Simulation summary

1. monoclinic Nb4Pd4Si3Ge [Pm]: r2SCAN average distance between Si and its 9 nearest neighbours 2.598 angstrom, average distance between Ge and its 9 nearest neighbours 2.637 angstrom
2. monoclinic Sr4Pb4Si3Ge [Pm]: r2SCAN average distance between Si and its 9 nearest neighbours 3.238 angstrom, average distance between Ge and its 9 nearest neighbours 3.258 angstrom
3. monoclinic ScNbFeSiGe [Cm]: r2SCAN average distance between Si and its 9 nearest neighbours 2.630 angstrom, average distance between Ge and its 9 nearest neighbours 2.648 angstrom
4. orthorhombic Hf4V4SiGe3 [Amm2]: r2SCAN average distance between Si and its 9 nearest neighbours 2.650 angstrom